ordered AlAs0.25Sb0.75 [I-42m]
functional: PBEsol
average volume per atom: 27.5 Å3/atom

BiFeV [P63/mmc]
functional: PBEsol
remark: without LO-TO splitting
top zone-centre optical mode: 225 cm⁻¹

AgBS2 [C2/c], -1% biaxial strain in the (001) plane
functional: r2SCAN+D3(BJ)
remark: doubtful: it relaxed to a cell whose proportions differ from the given one's by over 8%; without LO-TO splitting
top zone-centre optical mode: 806 cm⁻¹

Cu2CaGe2 [I4/mmm]
functional: r2SCAN
average volume per atom: 17.2 Å3/atom